Computed values

1. LaPdZnGa2 [F222]: BEEF-vdW density of states within about 0.4 eV of the Fermi level 0.650 states/eV per atom
2. Nb2RuAl3 [P63/mmc]: rev-vdW-DF2 density of states within about 0.4 eV of the Fermi level 0.669 states/eV per atom
3. Zr2STe3 [Cm]: DFT (LDA) density of states within about 0.4 eV of the Fermi level 0.267 states/eV per atom
4. CrRu2In [R-3m]: DFT-PBEsol (remark: not the ground state) density of states within about 0.4 eV of the Fermi level 1.015 states/eV per atom, largest spin moment on one atom 1.618 μB